Calculated properties

With GGA-PBEsol, we obtain for a (10-11) slab of Ta6NbCo6 (space group R-3m) (4.2 Å thick layer) a magnetization M of 0.1 Bohr magnetons per atom. Calculations on a (11-20) slab of MgBeZnTe3 (space group P3m1) (8.5 Å thick layer) with HSE06 yield an electron affinity (EA) of 2.9 eV. Calculations on BS2 (space group P21/c) with mBEEF (remark: doubtful: it includes the strain energy of another functional's geometry) yield a formation enthalpy of -0.5 eV/atom. Calculations on Mn2Pd6Ag (space group C2/m) with HSE06 (remark: not the ground state) yield a D(E) averaged from about 0.2 eV below to about 0.2 eV above EF of 0.270 states/eV per atom, an electron spin polarization in an energy window around EF of -20.95 % and a maximum atom-resolved spin moment of 4.508 μ_B. With BLYP, we obtain for wolframite-type ScTaO4 (remark: doubtful: it includes the strain energy of another functional's geometry) a formation enthalpy of -3.4 eV/atom. With r²SCAN, we obtain for a (001) film of Ti4CSb2 (slab thickness of about 14 Å, surface indexed in the ordered cell) an E_vac − EF of 3.7 eV. Calculations on Au_{Pd} (site 2 of 3) in YSc4Pd5 (space group P4/mmm) (1 in every 20 substituted) with r²SCAN yield a D(E) averaged from about 0.4 eV below to about 0.4 eV above EF of 0.614 states/eV per atom. With r2SCAN+SOC, we obtain for ordered Sc4Al0.5In0.5SeS2 (space group C2/m) a D(E) averaged from about 0.4 eV below to about 0.4 eV above EF of 0.437 states/eV per atom. Calculations on a (010) slab of BiAsS3 (space group Pnma) (3.8 Å thick layer) with HSE06 yield an electron affinity (EA) of 3.1 eV. Calculations on PtCu (space group I4_1/amd) with optB88-vdW yield a D(E) averaged from about 0.4 eV below to about 0.4 eV above EF of 0.822 states/eV per atom. With PBEsol+DMFT, we obtain for V_{Fe}^{×} in FeCu4S4 (space group I-42m) (36-atom supercell) a max. long-lived d moment (PM state) of 2.680 μ_B and a maximum short-time (τ = 0) d-shell moment of 2.917 μ_B. Calculations on Co_{Ni} (9-fold site) in a sheet of TaNi2Te3 (1 in every 12 substituted) with r²SCAN (remark: doubtful: the result may have an error that comes from the set-up or the analysis) yield an E_vac − EF of 4.7 eV.